Computed values

crystal; space group; system; method; energy relative to the unstrained structure [meV per atom]; mean in-plane normal stress in the tension-positive convention [GPa]
LuYO₃; Pnma, no. 62; biaxial ε∥ = -1.5%, (100) plane; MACE-MPA-0 (machine-learned potential); 5.023; -4.017